hexagonal MoTeSe (space group P6₃mc, #186)
functional: rev-vdW-DF2
ρ_calc: 7.310 g/cm³
avg. NN distance rNN: 2.612 Å
unit-cell edge length a: 3.424 Å
cell parameter along the c axis: 13.53 Å
average distance d_avg from Mo to the 6 nearest atoms: 2.642 Å

hexagonal ZrHfCN (space group P-6m2, #187), (2+2) SL
functional: PBE
ρ_calc: 9.891 g/cm³
avg. NN distance rNN: 2.289 Å
unit-cell edge length a: 3.223 Å
cell parameter along the c axis: 11.04 Å
average distance d_avg from N to the 6 nearest atoms: 2.330 Å
average distance d_avg from C to the 6 nearest atoms: 2.304 Å